Simulation summary

| Compound | Symmetry | Case | Method | Density of states within about 0.2 eV of the Fermi energy [states/eV per atom] | Average band velocity magnitude at E_F [10⁵ m/s] | Strain energy [meV atom⁻¹] | avg. in-plane stress (+ = tension) [GPa] |
|---|---|---|---|---|---|---|---|
| NiAs-type MoN | P63/mmc | -0.5% biaxial strain in the (0001) plane | DFT (PBEsol) | 0.464 | 7.017 | 1.056 | -3.501 |